Computed values

r2SCAN meta-GGA run on Zr3AlGeSiSe3 [P-4m2] finished: density = 6.16 g/cm³, energy above the convex hull of competing phases = 7 meV/atom, cohesive energy = 5.25 eV/atom, total density of states (TDOS) at E_F = 0.17 per eV per atom
r2SCAN meta-GGA run on rock-salt LaN [Fm-3m], without spin polarization finished: density = 6.80 g/cm³, cohesive energy = 5.88 eV/atom; vs observed: LaN (Fm-3m): cohesive energy 1205 kJ/mol (heats of formation); LaN (cubic, Fm-3m): density 6.85 g/cm³ (theoretical density)